Computed values

When Pt migration by the vacancy mechanism in Ti2AlN (P63/mmc) (on Al's site, paired with a vacancy of Al) is calculated with optB86b-vdW on r²SCAN geometries (remark: not checked against measurements; activation energies built on it missed their lab check), the in-plane migration barrier, (001) plane is 0.80 eV and the highest transition-state energy among the impurity hops, referenced to the ground-state impurity–vacancy complex is 0.72 eV. When molybdenum diffusion by exchange with a vacancy in RhAl (Pm-3m) (substitutional on the Al site, paired with V_Al) is calculated with RPBE on r²SCAN geometries (remark: not checked against measurements; activation energies built on it missed their lab check), the migration barrier in all three dimensions is 2.79 eV and the highest transition-state energy among the impurity hops, referenced to the ground-state impurity–vacancy complex is 2.79 eV.